Q: What does transition-state theory on ωB97M-V//r2SCAN+rVV10 give for the reaction H(g) + CH3* → CH4(g) (abstraction by a radical) at a surface C atom at a step's edge on otherwise H-covered 4H-SiC(0001) with bilayer steps (a neighbouring C bears H, 2.62 nm² cell) (remark: r2SCAN+rVV10 missed its lab check on barriers)?
A: The log10 of the rate of crossing the barrier in s⁻¹ (from the gas at 1 Torr, per free site, 1100 °C) is 0.9, the log10 of the rate of crossing the barrier in s⁻¹ (from the gas at 1 Torr, per free site, 1350 °C) is 1.6 and the log10 of the rate of crossing the barrier in s⁻¹ (from the gas at 1 Torr, per free site, 1600 °C) is 2.1.

Task: estimate the r2SCAN+rVV10//rev-vdW-DF2 result for the reaction TaI* → Ta* + I* on Al-terminated Al3Ta(110) precovered with 17.2 Al per nm² (1.4 nm² cell) (remark: the same calculation in rev-vdW-DF2 missed its lab check on clean surfaces' barriers; the barrier may be far too high, as the path may not begin at the reactant's lowest pose; the surface itself rearranges; only an estimate, as no saddle converged; the top lies below the separated reactants or products).
Answer: energy of the transition state less that on the clean surface, both relative to the gas -0.23 eV

Q: What does r2SCAN+rVV10 give for the ligand transfer Cl* + Ga(CH3)3 → CH3* + GaCl(CH3)2, which hands CH3 to a top Ni atom (originally bonded to 5 Cl) on NiCl2(10-14) (1.44 nm² cell) (remark: this method missed its lab check on barriers; a higher saddle may lie on the way; a lower path may exist; the saddle may be that of another motion)?
A: The activation barrier (from the adsorbed state) is 1.32 eV, the transition-state energy (relative to the separated reactants) is 0.45 eV and the reverse barrier (from the adsorbed products) is 0.01 eV.

Task: estimate the HSE06 result for a Ga vacancy near the interface of a SiO2 layer on a GaN(1-100) substrate (0.6 Å into the GaN from interface 2, at a site bonded to 3 N + 1 O, Fermi level at the VBM of GaN, against α-Ga) (remark: one site in one model; includes a wider rearrangement of the stack; not converged with the cell's size; a hybrid's energy for a metal is a doubtful reference; not checked against measurements).
Answer: formation energy (charge +3) 1.29 eV, formation energy (charge 0) 5.50 eV and formation energy (charge -1) 8.87 eV

Task: estimate the optB86b-vdW on r2SCAN geometries result for Os migration by the vacancy mechanism in RuAl (Pm-3m) (on Ru's site, paired with a vacancy of Ru) (remark: the same calculation in r2SCAN missed its lab check).
Answer: activation energy of diffusion at a fixed vacancy concentration 2.47 eV

Q: What does DD-PBE0 on r2SCAN geometries give for an isolated Sc atom dissolved in sp²-bonded a-BN (+1 charge state, Fermi level at the middle of the gap, averaged over supercells using the most stable site in each) (remark: not checked against measurements; the glass is a bond-switching model; the guest binds to a flaw of the glass in some cells; an electronic state is unsure; the glass settled further in some cells)?
A: The solution energy (against a free Sc atom) is -7.25 eV.

Q: What does HSE06 (relaxed in HSE06) give for an O vacancy in amorphous In-Ga-Zn oxide (In:Ga:Zn = 5:1:3) (168-atom sample no. 2) (remark: a learned potential made the glass; not checked against measurements; the RPA puts such levels lower in energy)?
A: The transition level below conduction band (+2/0, between each charge's most stable site) is -0.54 eV.

Task: estimate the transition-state theory on r2SCAN+rVV10 with RPBE's prefactor result for a lone F ad-atom on Ni(100) (remark: this method missed its lab check on barriers; only a scale, as the barrier is under 3 kT).
Answer: rate per path of hopping in the easiest direction (25 °C) 1.1e+12 s⁻¹, rate per path of hopping in the easiest direction (100 °C) 1.5e+12 s⁻¹, rate per path of hopping in the easiest direction (250 °C) 2.2e+12 s⁻¹ and rate per path of hopping in the easiest direction (400 °C) 2.7e+12 s⁻¹

Q: What does r2SCAN+rVV10 give for the band of the rock of CH3 bonded to C (mixed with the C-C stretch of CH3 bonded to C; rock of CH3 bonded to N; the lower in wavenumber of 2 such; 3 modes per cell) at the reacting site after the step Si-H* + Hf(NEtMe)4 → Si-Hf(NEtMe)3* + HNEtMe on H-passivated Si(100)-2×1 surface made up of H–Si–Si–H dimers (1.2 nm² surface cell) (remark: the product may have lower forms)?
A: The harmonic wavenumber (intensity-weighted mean) is 1078 cm-1.

Task: estimate the r2SCAN on HSE06 geometries result for Sn on P's site in zinc-blende GaP (F-43m) (charge +1, spin 1, about C3v symmetry, nucleus: P with 4 Ga at 2.34 to 2.36 Å, 3.9 Å from the atom with the most spin, mean of 3 alike) (remark: the ground state is unsure).
Answer: net spin on the atom (in its Voronoi cell) 0.020 electrons

Q: What does r2SCAN give for O diffusion along the Σ17 (410)[001] symmetric tilt grain boundary in fcc Cu (remark: this method missed its lab check)?
A: The segregation energy from its most stable site in bulk Cu (negative if bound) is -1.31 eV.

Q: What does LAK on r2SCAN geometries give for a Zn atom (bonded to 4 O; 2.08 Å from the defect) at an O vacancy with one H 3.5 Å away (charge -1; as H on metal; the missing O was bonded to 1 In and 3 Zn; the metals nearest to the vacant site are Zn at 1.5 Å, Zn at 2.0 Å, Zn at 2.1 Å, In at 2.1 Å and In at 3.5 Å) in amorphous In-Zn-O with In:Zn = 1:3 (remark: such values missed their lab check; a learned potential made the glass; it may ionize in a larger cell; metals trap two of the electrons, and in HSE06 such forms are almost never as stable as charge +1; the sign means little, as η is near 1)?
A: The quadrupole coupling C_Q of ⁶⁷Zn is -30.1 MHz.

Task: estimate the r2SCAN molecular dynamics result for a recoiling Te atom in Sb2Te3 (tetradymite structure, bonded to 6 Sb, 140-atom cell at 0 K, at r2SCAN+rVV10's lattice, kicked along [-0.35 1 -0.65 0.03], 36° from pointing at a bonded neighbour, on a line that passes 0.9 Å from the Te atom 4.2 Å ahead) (remark: not checked against measurements; from the kinematics of one head-on collision with a free atom).
Answer: minimum Xe ion energy to give the threshold recoil (for any lasting damage) 10.4 eV and minimum electron energy to give the threshold recoil (for any lasting damage) 427 keV

Task: estimate the HISS result for a V_O + H + F complex near the a-HfO2/a-InGaZnO4 interface (within non-crystalline HfO2, 0.0 Å from interface no. 1) (remark: one site in one model; includes a wider rearrangement of the stack; not checked against measurements).
Answer: binding energy (positive if bound) relative to a free H atom and a free F atom (charge 0 before and after) 6.30 eV

Q: What does r2SCAN+rVV10 give for the etch step *RuO + *F → RuOF(g) (the Ru is an adatom, and takes F from the terrace) on Ru(10-10) with 1.1 F/nm² on the terrace (0.92 nm² supercell) (remark: not checked against measurements; r2SCAN+rVV10's magnetism here may be an artefact; the product is barely a minimum)?
A: The reverse barrier (from the adsorbed products) is 0.00 eV.

Task: estimate the PBEsol with spin-orbit coupling result for an α-In2Se3-type monolayer of AlInS2Se (S-Al-Se-In-S from the bottom) (relaxed from a polar start, fourfold metal below and sixfold above) (remark: not checked against measurements; another form is lower than the polar one).
Answer: valence band maximum relative to the vacuum above (at Γ) -6.304 eV and conduction band minimum relative to the vacuum above (at Γ) -5.371 eV